Computed values

At the r2SCAN ΔSCF on r2SCAN+rVV10 geometries level, a surface Pd atom (bonded to 9 Pd, and to N and Ti of the adsorbate; 0.2 Å above the adsorbate-free surface's top heavy atom; one of 2 alike) beside the adsorbed product of the step Ti(NMe2)4 → Ti(NMe2)3* + NMe2* on Pd(111) (clean surface) (θ = 0.95 nm⁻²) (remark: its lab check passed, but had no case like this; the product may have lower forms) shows a BE(Pd 3d5/2) relative to the Fermi edge with single-line experimental calibration of 335.46 eV, a Pd 3d5/2 BE shift from the substrate signal of 0.38 eV, an initial-state contribution to the Pd 3d5/2 core-level shift relative to the substrate peak of 0.30 eV and a final-state term of ΔE<sub>B</sub>(Pd 3d5/2) relative to the substrate peak of 0.08 eV.